Ge₂Si₂TaTi₃ in Pmm2, neutral V_Si defect (site 2 of 2), 32-atom host supercell, chemical potentials taken from the elemental phases by r2SCAN+SOC (remark: doubtful: it includes the strain energy of another functional's geometry) -> defect formation energy 2.13 eV